Calculated properties

Q: What does r2SCAN meta-GGA give for interstitial C near the interface of Al2O3 on 4H-SiC(0001) (4.0 Å into the amorphous Al2O3 from interface 2, the C face, (000-1), of 4H-SiC against Al2O3, bonded to 1 Al + 2 O at charge +2, bonded to 5 Al at charge -4) (remark: one site in one model; includes a wider rearrangement of the stack; not converged with the cell's size; the same calculation in HSE06 missed its lab check)?
A: The effective U for charge state +1 is -0.47 eV.

Q: What does HISS give for N vacancy close to the GaN(0001)/Al2SiO5 interface (GaN side of interface 2, the N-face (000-1) of GaN facing Al2SiO5, 6.1 Å in, 4 Ga neighbours) (remark: one site in one model; the same calculation in HSE06 missed its lab check)?
A: The effective U for charge state +1 is 2.88 eV and the effective U for charge state 0 is -0.37 eV.